With r²SCAN, we obtain for Be on Al's site next to interstitial H in wurtzite AlN [P63mc] (charge 0, C3v symmetry, atom: the defect's Be, with 3 N, 1 H and 3 Al as neighbours) an ωE (stiffest axis, all other atoms clamped) of 639 cm-1, an Einstein wavenumber along the intermediate principal axis (all other atoms fixed) of 637 cm-1 and a lowest vibrational wavenumber from the single-atom partial Hessian (all other atoms frozen) of 516 cm-1. With rev-vdW-DF2, we obtain for the reaction ScCp2Cl* + H* → ScCpCl* + CpH* on Al/Sc-terminated Al3Sc(111) precovered with 10.3 H per nm² (2.03 nm² cell) (remark: this method missed its lab check on clean surfaces' barriers; only an estimate, as no saddle converged; the clean surface's cell may differ in width; the clean surface's value is doubtful; it binds differently on the clean surface) a TS energy shift, covered minus clean surface, gas-referenced of 1.48 eV.